Computed values

Calculations on cyclo[CH₂CH₂CH₂CH₂CH₂CH₂]* on N/Ti-terminated TiN(100) with rev-vdW-DF2 yield an adsorbate C–C bond length of 1.53 Å.